Simulation summary

complex of an O vacancy with extra H and F near the SiO₂/InGaZnO₄ interface (both amorphous, model 2), at a depth of 1.2 Å in amorphous InGaZnO₄ from interface 1
functional: HSE06
remark: one site in one model; the defect moves or rebonds away from this site; a nearby site is lower; a lower structure may be missing; not checked against measurements
binding energy (positive if bound) relative to a free H atom and a free F atom (charge +2 before and after): 6.87 eV
binding energy (positive if bound) relative to a free H atom and a free F atom (Fermi level at the VBM of amorphous InGaZnO4): 6.87 eV
binding energy (positive if bound) relative to a free H atom and a free F atom (Fermi level at mid-gap of amorphous InGaZnO4): 6.87 eV
binding energy (positive if bound) relative to a free H atom and a free F atom (Fermi level at the CBM of amorphous InGaZnO4): 6.87 eV